Q: What does r²SCAN give for the largely disordered Pb/HfO2 interface, interfacial oxygen 4.5 nm⁻² (remark: a learned potential made the glass; this method failed its lab check)?
A: The effective work function is 4.689 eV.

Task: estimate the r²SCAN result for the crystalline VN/ZrO2 interface, interfacial oxygen 4.5 nm⁻² (remark: a learned potential made the glass; this method failed its lab check).
Answer: effective work function 4.987 eV

Task: estimate the r²SCAN result for the BiRu/SiO2 interface (remark: a learned potential made the glass).
Answer: effective work function 3.908 eV, work function of the parted electrode 3.961 eV and unrelaxed work of separation 0.030 J/m²

Q: What does r²SCAN give for the largely disordered Ca/HfSiO4 interface, interfacial oxygen 2 nm⁻² (remark: a learned potential made the glass; this method failed its lab check)?
A: The effective work function is 3.830 eV.